At the PBEsol level, trigonal Pb3C2Ge in No. 156 shows a near-Fermi-level density of states (DOS, window half-width ≈ 0.2 eV) of 0.235 states/eV per atom.

According to LDA, a tetragonal RuCuAl4(101) slab in No. 123 (6.7 Å slab) (remark: doubtful) has a near-Fermi-level density of states (DOS, window half-width ≈ 0.2 eV) of 0.532 states/eV per atom.